Calculated properties

| Compound | Symmetry | Functional | Reflection dip wavelength λ_dip [nm] | Reflectance at the dip [%] |
|---|---|---|---|---|
| 1T-Se₂Ta | - | r²SCAN+rVV10 | 420 | 20 |
| S₇Sc₂Y₃ | Cm, no. 8 | r²SCAN | 680 | 14 |
| As₂PtSr₂ | C2/m, no. 12 | r²SCAN+rVV10 | 690 | 33 |
| AuMg₄Rh | C2/m, no. 12 | r²SCAN | 610 | 56 |
| AlMnRhRu | F4̄3m, no. 216 | r²SCAN | 440 | 48 |
| CuPdSnTi | F4̄3m, no. 216 | r²SCAN | 520 | 35 |
| Ni₂O₅Tl₂ | P4/mmm, no. 123 | r²SCAN+U | 530 | 18 |
| Ni₂PtTa₂ | P4/mbm, no. 127 | r²SCAN | 650 | 46 |
| V2CrNi | P4/mmm | r²SCAN | 600 | 51 |
| Al₃Zn | R3̄m, no. 166 | r²SCAN | 660 | 84 |
| CuAl2S4 | I-42m | r²SCAN | 610 | 8 |
| AlC₂CuTi₄ | P6̄m2, no. 187 | r²SCAN | 610 | 42 |
| La3MgAl2O9 | P-3m1 | r²SCAN | 750 | 3 |
| AgLa₃Mg₂ | P4/mmm, no. 123 | r²SCAN | 550 | 53 |
| AcPt2Si2 | P4/nmm | r²SCAN | 450 | 33 |
| CuSnY | P6₃/mmc, no. 194 | r²SCAN | 450 | 34 |
| TaNi4Ag | F-43m | r²SCAN | 520 | 51 |
| Cu2TiSn | P63/mmc | r²SCAN | 390 | 45 |
| Ba4Pt2Au | I-42d | r²SCAN | 520 | 19 |
| CoRh₃Sc₄ | P4/mmm, no. 123 | r²SCAN | 430 | 35 |
| BaCuBi2 | Cmcm | r²SCAN+rVV10 | 520 | 41 |
| Sc2Cu3Ag | P4mm | r²SCAN | 680 | 44 |
| GaRh₂Zr₂ | Immm, no. 71 | r²SCAN | 500 | 43 |
| LaPd₈Sr₃ | R3m, no. 160 | r²SCAN | 440 | 44 |